First-principles data

Formula  Space group  Case  Theory  Remark  Result
Ga3PdPt4Sr2  P-4m2, tetragonal  cadmium-for-gallium substitution (8-fold site), 1 in 12  DFT-LDA  -  DOS near EF (about ±0.4 eV) 0.426 states/eV per atom
Pt5SSe5Te4  P3m1, trigonal  antimony-for-selenium substitution (site 4 of 5), 1 in 15  r²SCAN+D3(BJ)-ATM  -  DOS near EF (about ±0.4 eV) 0.319 states/eV per atom
Pd5Se4  P21/c, monoclinic  -  r2SCAN meta-GGA  -  DOS near EF (about ±0.4 eV) 0.432 states/eV per atom
GaPd2Mg  P4/mmm, tetragonal  -  HSE06 hybrid DFT  doubtful  DOS near EF (about ±0.4 eV) 0.287 states/eV per atom
Sn3CdTe4  P4/mmm, tetragonal  copper-for-tin substitution (site 1 of 2), 1 in 12  DFT (PBEsol)  -  DOS near EF (about ±0.4 eV) 0.294 states/eV per atom
Mo15Nb  Pm-3m, cubic  -  HSE06 hybrid DFT  -  DOS near EF (about ±0.4 eV) 0.432 states/eV per atom
Rh4FeZrMg2  P4/mmm, tetragonal  indium-for-magnesium substitution (site 2 of 2), 1 in 8  r²SCAN+rVV10  -  DOS near EF (about ±0.4 eV) 0.236 states/eV per atom; spin polarization around the Fermi energy 4.49 %; M_tot per cell 17.51 Bohr magnetons; largest on-site spin moment 3.513 Bohr magnetons
Mo7Nb  P4/mmm, tetragonal  tantalum-for-niobium substitution, 1 in 4  mTASK  -  DOS near EF (about ±0.4 eV) 0.459 states/eV per atom
SnTiZr  P31m, trigonal  neutral titanium vacancy, 27-atom cell  HSE06 hybrid DFT  -  DOS near EF (about ±0.4 eV) 0.599 states/eV per atom
Rh5Ti2Si  Pbam, orthorhombic  neutral silicon-on-rhodium antisite (next to 6 Rh, 2 Si and 4 Ti), 32-atom cell  r2SCAN meta-GGA  -  DOS near EF (about ±0.4 eV) 0.367 states/eV per atom
Sn4S3Se4Te  Pm, monoclinic  neutral sulfur vacancy (site 3 of 3), 24-atom cell  rVV10  -  DOS near EF (about ±0.4 eV) 0.247 states/eV per atom
NiRh2MgN  P4/mmm, tetragonal  neutral magnesium vacancy, 30-atom cell  r2SCAN meta-GGA  -  DOS near EF (about ±0.4 eV) 0.723 states/eV per atom
Cu3AsSe4  I-42m  -  HSE06 hybrid DFT  -  DOS near EF (about ±0.4 eV) 0.119 states/eV per atom
Sc4NiCu2Ga  R-3m  -  r2SCAN meta-GGA  -  DOS near EF (about ±0.4 eV) 0.646 states/eV per atom
PdMg5  P4/mmm, tetragonal  neutral magnesium-on-palladium antisite, 24-atom cell  r2SCAN meta-GGA  -  DOS near EF (about ±0.4 eV) 0.360 states/eV per atom
Mo3NbS2Se6  P3m1, trigonal  -  HSE06 hybrid DFT  -  DOS near EF (about ±0.4 eV) 0.170 states/eV per atom
PdTa2S6  C2/m, monoclinic  -  r²SCAN+D3(BJ)  -  DOS near EF (about ±0.4 eV) 0.105 states/eV per atom; GH 28.15 GPa; Young's modulus (Voigt–Reuss–Hill average) 70.83 GPa; Poisson's ratio (Voigt–Reuss–Hill average) 0.258
Zn2RuLa4  C2/m, monoclinic  palladium-for-ruthenium substitution, 1 in 4  r2SCAN meta-GGA  -  DOS near EF (about ±0.4 eV) 0.863 states/eV per atom
CoSrSeO6  P312, trigonal  neutral interstitial cobalt, 27-atom cell  DFT (PBEsol)  -  DOS near EF (about ±0.4 eV) 0.016 states/eV per atom; M_tot per cell 0.000 Bohr magnetons; largest on-site spin moment 0.000 Bohr magnetons
TaMo3Se7Te  P3m1  neutral Se-on-Mo antisite (site 2 of 3), 36-atom cell  SG4  -  DOS near EF (about ±0.4 eV) 0.339 states/eV per atom
Sc2MnPt9  P4/mmm  neutral N interstitial, 24-atom cell  r2SCAN meta-GGA  -  DOS near EF (about ±0.4 eV) 0.570 states/eV per atom; spin polarization around the Fermi energy 11.76 %; M_tot per cell 9.547 Bohr magnetons; largest on-site spin moment 4.073 Bohr magnetons
AuPd14Sc  P4/mmm, tetragonal  -  BEEF-vdW  -  DOS near EF (about ±0.4 eV) 1.359 states/eV per atom
CuZrGe  Pnma, orthorhombic  scandium-for-zirconium substitution, 1 in 8  DFT (PBEsol)  -  DOS near EF (about ±0.4 eV) 0.446 states/eV per atom
BaLa2Pt  R-3m  neutral H interstitial, 28-atom cell  r²SCAN+D3(BJ)-ATM  -  DOS near EF (about ±0.4 eV) 1.319 states/eV per atom